DFT results

According to an optimally tuned hybrid with spin-orbit coupling, TlCu3In6SiTe13 (P1) has a theoretical band-gap energy of 1.28 eV.
At the HSE06 hybrid DFT level, InGeAsS (P63mc) shows a theoretical band-gap energy of 1.24 eV.
According to r2SCANh, CuAlSiAs2S (C2221) has a theoretical band-gap energy of 1.25 eV.
At the HSE06+D3 level, Mg5GeS6 (P-3m1) shows a theoretical band-gap energy of 2.09 eV.
According to HSE06 hybrid DFT, K6(XeO6)(O2) (P-1) has a theoretical band-gap energy of 2.33 eV.
According to HSE06 hybrid DFT, Pt7I8Br6 (P1) has a theoretical band-gap energy of 0.32 eV.
At the HSE06 hybrid DFT level, TaOF3 (Immm) shows a theoretical band-gap energy of 4.49 eV.
At the r2SCAN+rVV10 level, TlBa6Ag3Te14 (P63/mcm) shows a theoretical band-gap energy of 1.04 eV.
According to HSE06 hybrid DFT, Pb4Ti3VO12 (I4mm) has a theoretical band-gap energy of 3.33 eV.
According to HSE06 hybrid DFT, Ti(NH3)2(CH4)F4·H2O (P1) has a theoretical band-gap energy of 5.63 eV.
At the r2SCAN meta-GGA level, Na2NiHfO4 (P2/m) shows a theoretical band-gap energy of 2.76 eV.
At the HSE06 hybrid DFT level, PbCu2GeS4 (P3121) shows a theoretical band-gap energy of 2.16 eV. Experimentally, PbCu2GeS4 (phase not stated) has a band gap of 1.55 eV (trigonal).
According to HSE06 hybrid DFT, Hg3S2O7 (C2/c) has a theoretical band-gap energy of 3.00 eV.
According to HSE06 hybrid DFT, SrLa2C6 (R-3m) has a theoretical band-gap energy of 0.00 eV.
According to r2SCAN meta-GGA, PdGeSe (Pca21) has a theoretical band-gap energy of 0.00 eV.
At the HSE06 hybrid DFT level, Cu9Sc5Se12 (Pm) shows a theoretical band-gap energy of 0.99 eV.